Calculations on Zn2As3I in No. 15 with DFT-PBE yield an atomic volume of 24.3 Å^3/atom.

With DFT-PBE, we obtain for half-Heusler CoMnSb in No. 216 an atomic volume of 16.4 Å^3/atom.

With revTPSS, we obtain for LaBiAl2O6 in No. 164 an atomic volume of 13.3 Å^3/atom.

With MACE-MPA-0 (machine-learned potential), we obtain for CdZrN2 in R-3m an atomic volume of 13.3 Å^3/atom.